Formula, Theory, Remark, Rigid work of separation [J/m^2], Vertical separation dz at the interface [Å], Work function Φ of the contact [eV], Vacuum level (VL) shift due to the added sheet [eV]
single-layer PtTe2/Ti(10-10), r2SCAN+rVV10, the sheet didn't stay whole, 3.45, 1.66, 3.96, 0.736
monolayer MoSe2 on IrO2(110), r2SCAN+rVV10, -, 0.513, 2.25, 6.14, -0.852
single-layer PdSe2/NbC(100), r2SCAN+rVV10, the sheet didn't stay whole, 1.16, 2.73, 3.72, 1.07
single-layer WSe2/Y(0001), r2SCAN+rVV10, -, 1.92, 2.42, 3.34, 1.08